compound; symmetry; system; theory; result
tricobalt boride (Co3B); Pnma; (201) facet; DFT (r2SCAN); surface energy γ 2.62 J m⁻²
NiRh3Al5O; I-4m2; -; DFT (r2SCAN); ΔHf -1.35 eV per atom
Sc2Hf2C3Cl2; P-3m1; -; DFT (r2SCAN); total magnetic moment per atom 0.00 Bohr magnetons per atom
Ba2Ag2ZnO2Se2; Cmce; (001) surface; DFT (r2SCAN); surface energy γ 0.66 J m⁻²